DFT results

ordered Ag2Te0.5Se2.5 (space group P-1, No. 2) was studied in r2SCAN, where its net magnetization equals 0.00 Bohr magnetons per atom.
Within HSE06, inverse spinel nickel gallate (space group Imma, No. 74) is found to have a net magnetization of 0.00 Bohr magnetons per atom.